Simulation summary

| Formula | Space group | Functional | Mean interatomic distance between lead and its 12 nearest neighbouring atoms [Å] |
|---|---|---|---|
| Ti6Cu4InPb5 | Amm2 | r2SCAN | 3.046 |